First-principles data

formula	system	theory	remark	E_ads = E(slab + C) − E(slab) − [E(CH₄, gas) − 2 E(H₂, gas)] [eV]
atomic C on the Si/Ti-terminated C54-TiSi2(131) surface	axes a < b < c, 1.4 C atoms/nm², most stable site	RPBE on rescaled rev-vdW-DF2 geometries	the same calculation in rev-vdW-DF2 missed its lab check on pure metals	2.06